ThB4 (P4/mbm): theory against experiment

### Young's modulus
| source | value | notes |
|---|---|---|
| DFT-r2SCAN | 430 GPa | calculated |
| r2SCAN+rVV10 | 437 GPa | calculated |
| measured | 148 GPa | ThB4 type |

### Density
| source | value | notes |
|---|---|---|
| DFT-r2SCAN | 8.42 g/cm³ | calculated |
| DFT-PBE | 8.44 g/cm³ | calculated |
| r2SCAN+rVV10 | 8.45 g/cm³ | calculated |
| measured | 8.45 g/cm³ | tetragonal, theoretical density |
| measured | 8.54 g/cm³ | tetragonal |
| measured | 8.44 g/cm³ | X-ray density |

### Cohesive energy
| source | value | notes |
|---|---|---|
| r2SCAN+rVV10 | 6.98 eV/atom | calculated |
| DFT-r2SCAN | 6.79 eV/atom | calculated |
| DFT-PBE | 6.88 eV/atom | calculated |
| measured | 6.38 eV per atom | tetragonal, atomization energy from thermochemical data at 298 K |